| crystal | case | method | remark | unrelaxed trap level (-2 → -1, initial-state geometry) above the valence band top of amorphous Si₃N₄ [eV] | reorganisation energy released in charge state -1 after vertical charge transition from -2 [eV] | ΔQ between the relaxed geometries of charge states -1 and -2 [amu^½ Å] |
|---|---|---|---|---|---|---|
| C interstitial near the SiO₂/Si₃N₄ interface | 1.3 Å into the amorphous SiO2 from interface 2, bonded to 1 N + 1 O + 1 Si at charge +2, bonded to 1 O + 2 Si at charge -2 | HSE06 | one site in one model; this method missed its lab check | 2.64 | 1.14 | 1.4 |